When the reaction 2 Ta(CH3)3Cl2(g) + 26/7 [AlH(CH3)2]2(g) → Ta2Al(s) + 17/7 Al(CH3)3(g) + 43/14 Al(CH3)2Cl(g) + 13/14 AlH(CH3)Cl(g) + 13/2 CH4(g) is calculated with optB88-vdW//rev-vdW-DF2 (remark: this method missed its lab check, putting depositions too far uphill), the electronic reaction energy is -4.07 eV, the reaction free energy with each gas at 1 bar (200 °C) is -8.38 eV, the reaction free energy with each gas at 1 bar (300 °C) is -9.31 eV and the reaction free energy with each gas at 1 bar (400 °C) is -10.22 eV.
When the reaction Ni(Me-amd)2(g) + 2 SiH3N(CH3)2(g) → NiSi2(s) + 2 CH3NC(CH3)NCH2(g) + 2 CH3NCH2(g) + 5 H2(g) (Me-amd: N,N'-dimethylacetamidinate) is calculated with r2SCAN+rVV10//rev-vdW-DF2 (remark: this method missed its lab check, putting depositions too far uphill), the electronic reaction energy is 3.98 eV, the reaction free energy with each gas at 1 bar (200 °C) is -0.47 eV, the reaction free energy with each gas at 1 bar (300 °C) is -1.23 eV and the reaction free energy with each gas at 1 bar (400 °C) is -2.01 eV.